Calculated properties

Formula; Space group; Case; Functional; Remark; Result
β-N4Si3; -; Sb dopant on a Si site, defect charge of -1; r2SCAN; such values missed their lab check; "initial-state N 1s binding-energy shift from the perfect crystal (one atom 5.0 Å from the defect's centre) -0.71 eV; initial-state N 1s binding-energy shift from the perfect crystal (one atom 5.3 Å from the defect's centre) -0.84 eV"
wurtzite GaN; P63mc; Hf on Ga's site, charge +1; r2SCAN; such values missed their lab check; "initial-state N 1s binding-energy shift from the perfect crystal (mean over 3 atoms 2.0 Å from the defect's centre, the lower in value of 2 sorts there) 0.37 eV; initial-state N 1s binding-energy shift from the perfect crystal (one atom 2.0 Å from the defect's centre, the higher in value of 2 sorts there) 0.44 eV; initial-state N 1s binding-energy shift from the perfect crystal (one atom 3.1 Å from the defect's centre) 0.58 eV"
wurtzite AlN; -; complex of interstitial N and H at an interstitial site, defect charge of 0; r2SCAN; such values missed their lab check; "initial-state N 1s binding-energy shift from the perfect crystal (one atom 0.5 Å from the defect's centre) 1.24 eV; initial-state N 1s binding-energy shift from the perfect crystal (one atom 1.7 Å from the defect's centre) 0.56 eV; initial-state N 1s binding-energy shift from the perfect crystal (one atom 2.4 Å from the defect's centre) -0.10 eV; initial-state N 1s binding-energy shift from the perfect crystal (one atom 2.5 Å from the defect's centre) -0.37 eV; initial-state N 1s binding-energy shift from the perfect crystal (one atom 2.6 Å from the defect's centre, the lower in value of 2 sorts there) -0.07 eV; initial-state N 1s binding-energy shift from the perfect crystal (one atom 2.6 Å from the defect's centre, the higher in value of 2 sorts there) 0.31 eV"